We ran PBEsol on BaSrPd<sub>2</sub>P<sub>2</sub> in P-3m1, #164 and found that its elastic stiffness c33 is 105.8 GPa, its elastic stiffness c44 is 31.28 GPa, its VRH Poisson's ratio is 0.321, its longitudinal sound speed in the polycrystalline material is 4.458 km s⁻¹, its polycrystalline transverse sound velocity is 2.288 km s⁻¹ and its Debye temperature from elastic constants is 270.4 K. We ran PBEsol on the (10-10) surface plane of TaCrAlC in P6<sub>3</sub>mc, #186 (5.1 Å slab) (remark: doubtful) and found that its spin polarization near the Fermi level is 19.89 %. We ran HSE06+D3(BJ) on Mo5S7SeTe2 in Cm and found that its effective mass of electrons is 0.65 m_e. When aluminum incorporated on the gallium sublattice in Hf<sub>4</sub>AuGaN<sub>2</sub> in P-6m2, #187 (1/4 substitution) is calculated with r2SCAN, the ΔE<sub>sub</sub> is 0.24 eV. We ran PBEsol on NbAl<sub>4</sub> in Cm, #8 and found that its V/N is 16.8 A^3/atom. When Au<sub>6</sub>CuAl<sub>2</sub> in Fmmm, #69 is calculated with r2SCAN, the V/N is 16.2 A^3/atom. We ran WC on the (001) surface plane of α-gallium dibromide in Pnna, #52 (10.0 Å slab) (remark: doubtful: it includes the strain energy of another functional's geometry) and found that its surface formation energy is 0.07 J m⁻². When FeRh<sub>2</sub>Pt in P4/mmm, #123 is calculated with PBEsol+DMFT, the long-time d-shell moment in the paramagnet (maximum over sites) is 2.756 μB and the largest instantaneous d-shell moment m<sub>inst</sub> is 2.959 μB. We ran PBEsol on MgLaPdAg in R3m, #160 and found that its enthalpy of formation is -0.49 eV atom⁻¹. When Zn substituting for Sn in pyrite-type SnO2 in Pa-3 (1 in 16) is calculated with HSE06 (remark: doubtful: it includes the strain energy of another functional's geometry), the ΔE<sub>sub</sub> is 5.95 eV. When the (100) surface plane of Ru<sub>5</sub>Rh in C2/m, #12 (9.4 Å slab) is calculated with r2SCAN, the vacuum work function is 4.60 eV. We ran MS-PBEl on bcc niobium and found that its mean density of states in a window of roughly ±0.4 eV centred on E<sub>F</sub> is 1.403 states/eV per atom. When the (11-20) surface plane of SrBeSbH in P3m1, #156 (12.6 Å slab) is calculated with PBEsol, the surface formation energy is 0.85 J m⁻². When the (11-20) surface of HfTaCN in P3m1 (4.6 Å film) is calculated with r2SCAN, the mean density of states in a window of roughly ±0.2 eV centred on E<sub>F</sub> is 0.694 states/eV per atom. When the (10-10) surface plane of Fe<sub>7</sub>Co<sub>2</sub> in P-3m1, #164 (3.4 Å slab) is calculated with PBEsol+DMFT, the long-time d-shell moment in the paramagnet (maximum over sites) is 2.666 μB and the largest instantaneous d-shell moment m<sub>inst</sub> is 2.842 μB. When the neutral hydrogen interstitial in WTiSn<sub>2</sub>S<sub>8</sub> in C2/m, #12 (24-site supercell) is calculated with HSE06, the mean density of states in a window of roughly ±0.4 eV centred on E<sub>F</sub> is 0.260 states/eV per atom. When MgHgS2 in Pmn21 is calculated with PET-OMAD-S (machine-learned potential), the Voigt–Reuss–Hill shear modulus is 16.02 GPa, the Young's modulus (Voigt–Reuss–Hill average) is 43.92 GPa, the highest Γ-point phonon frequency of the simulation cell is 345.6 1/cm, the VRH Poisson's ratio is 0.371, the longitudinal sound speed in the polycrystalline material is 3.933 km s⁻¹ and the polycrystalline transverse sound velocity is 1.783 km s⁻¹. When Sb<sub>3</sub>AsAg<sub>4</sub>Se<sub>8</sub> in R-3m, #166 is calculated with PET-OMat-S (machine-learned potential), the Debye temperature from elastic constants is 195.3 K. We ran LDA on Ni<sub>5</sub>Cu<sub>3</sub>In<sub>4</sub> in P2/m, #10 and found that its mean density of states in a window of roughly ±0.4 eV centred on E<sub>F</sub> is 0.514 states/eV per atom. We ran PBEsol+DMFT on BaMnIrAs2 in I-4m2 (remark: not the ground state) and found that its long-time d-shell moment in the paramagnet (maximum over sites) is 2.797 μB and its largest instantaneous d-shell moment m<sub>inst</sub> is 3.164 μB. We ran r²SCAN+D3(BJ) on ZrNbSn<sub>2</sub>Te<sub>8</sub> in Pm, #6 and found that its mean density of states in a window of roughly ±0.4 eV centred on E<sub>F</sub> is 0.421 states/eV per atom. When a neutral aluminum-site vacancy (site 4 of 4) in Ca<sub>3</sub>LaAl<sub>8</sub> in R3m, #160 (48-atom cell, μ<sub>i</sub> = μ<sub>i</sub>(pure element)) is calculated with PET-OMat-S (machine-learned potential), the E<sub>f</sub> is 1.35 eV. When Sc<sub>2</sub>TeS in R3m, #160 is calculated with PBEsol, the wavenumber of the lowest-lying optical phonon at the Brillouin zone centre (negative if imaginary) is 145.4 1/cm. We ran OFR2 on a neutral S interstitial in Hf3PtS4Te4 in P2/m (24-atom cell) and found that its mean density of states in a window of roughly ±0.4 eV centred on E<sub>F</sub> is 0.262 states/eV per atom. We ran HISS on the (100) surface of Cu3InSe4 in I-42m (11.2 Å film) and found that its vacuum work function is 5.60 eV. When Ni<sub>7</sub>Cu<sub>2</sub> in P-31m, #162 is calculated with PBEsol, the wavenumber of the lowest-lying optical phonon at the Brillouin zone centre (negative if imaginary) is 122.4 1/cm. We ran r2SCAN on the (11-20) surface plane of CoNiCu<sub>2</sub> in P-6m2, #187 (4.9 Å slab) and found that its mean nearest-neighbour distance is 2.389 Å, its vertical distance between the film's topmost and bottommost nuclei is 3.605 Å and its minimum distance between any two atoms is 2.351 Å. We ran SevenNet-0 (machine-learned potential) on Pd<sub>2</sub>Pt<sub>6</sub>In in Imm2, #44 and found that its enthalpy of formation is -0.17 eV atom⁻¹. When La<sub>2</sub>ZnCrO<sub>6</sub> in R-3, #148 is calculated with r2SCAN, the enthalpy of formation is -2.88 eV atom⁻¹. When ZrNb<sub>2</sub>VN<sub>4</sub> in Pmm2, #25 is calculated with PBEsol, the incompressibility is 312 GPa. When lutetium incorporated on the hafnium sublattice (8-fold site) in Hf<sub>3</sub>GeO<sub>8</sub> in I-42m, #121 (1/12 substitution) is calculated with HSE06 (remark: doubtful: a hybrid seldom loses a moment, so this one has probably kept a false state from its start), the calculated widest gap in the density of states around E<sub>F</sub> is 6.203 eV, the calculated HOMO-LUMO energy gap ΔE<sub>HL</sub> is 0.000 eV, the total magnetic moment per cell is 0.000 μB and the highest spin magnetic moment among all atomic sites is 0.000 μB. We ran PBEsol on Na2NiCrF7 in Imma and found that its highest spin magnetic moment among all atomic sites is 2.839 μB.